When orthorhombic Li2SiO3 (Cmc21) is calculated with an optimally tuned hybrid, the theoretical VBM–CBM gap is 9.3 eV.

We ran r²SCAN on cubic GaPdBa (P213) and found that its theoretical VBM–CBM gap is 0.0 eV.

We ran r2SCAN+rVV10 on monoclinic Zn3S2F2 (C2/c) and found that its theoretical VBM–CBM gap is 3.0 eV.

We ran GGA-PBE on fluorite-type NbH2 and found that its theoretical VBM–CBM gap is 0.0 eV.

When rhombohedral PbBrCl3 (R3m) (non-spin-polarized) is calculated with rev-vdW-DF2, the theoretical VBM–CBM gap is 1.4 eV.

When monoclinic TaS2I2 (C2/m) is calculated with HSE06+D3, the theoretical VBM–CBM gap is 2.2 eV.

We ran HSE on trigonal GaCaSiH (P3m1) and found that its theoretical VBM–CBM gap is 0.7 eV.

We ran r2SCAN+U on Ba2BiNiO6 (Fm-3m) and found that its theoretical VBM–CBM gap is 0.0 eV.

We ran HSE on monoclinic TaLaO2F4 (P21/m) and found that its theoretical VBM–CBM gap is 5.7 eV.

When hexagonal Ta3Rb2S6 (P-62m) (non-spin-polarized) is calculated with r2SCAN+rVV10, the theoretical VBM–CBM gap is 0.0 eV.

When orthorhombic Al4GeAs2I2 (C2221) is calculated with HSE06+D3, the theoretical VBM–CBM gap is 2.0 eV.

When hexagonal BeCuLa3S6 (P63) is calculated with HSE, the theoretical VBM–CBM gap is 2.3 eV.